At the r2SCAN shifted to the HSE06 gap level, CaSc2HfO6 (space group R3, No. 146) shows a direct absorption onset at α = 1 μm⁻¹ of 6.41 eV, a calculated absorption onset relative to the band gap of 0.07 eV, a direct absorption onset at α = 10 μm⁻¹ of 6.49 eV, an optical absorption coefficient for vertical transitions at a wavelength of 589 nm of 0.00 per μm and an ideal solar conversion efficiency of a 0.5 micron thick PV cell without phonon-assisted absorption of 0.0 %.